{"formula": "Ag3Al5", "sg": "P2/m", "case": "neutral silver-on-aluminum antisite (next to 4 Ag and 8 Al), Ag-rich limit, 32-atom supercell", "xc": "PBEsol", "E_f [eV]": -0.1}